Task: estimate the r2SCAN+rVV10 result for Cs₂Sn₂O₃ (Pnma, #62).
Answer: energy offset between the first and second valence bands 0.00 eV